Computed values

Formula	System	Theory	Remark	Adsorption energy (negative if bound) [eV]
CH3CH2OH adsorbed on the Mo(110) surface precovered with 2.9 × 10^14 (CH3)3CN/cm²	periodic surface cell of 1.75 square nanometres	r2SCAN+rVV10//rev-vdW-DF2	the same calculation in rev-vdW-DF2 missed its lab check on clean surfaces	-0.76